Computed values

triclinic V2AgO6 (P-1) was studied in r2SCAN+U, where its formation energy equals -1.86 eV/atom. Within OFR2, hcp nickel is found to have a magnetic moment of 0.65 μB/atom. In the lab, Ni (Fm-3m) shows a saturation moment per atom of 0.606 μB (at absolute zero). The (100) surface of TiV2Mn2 (I4/mmm) was studied in r²SCAN, where its work function equals 3.69 eV. Within r2SCAN+rVV10, RbKPbSnBr2Cl4 (P-1) is found to have a shear modulus of 7 GPa and a Young's modulus of 18 GPa.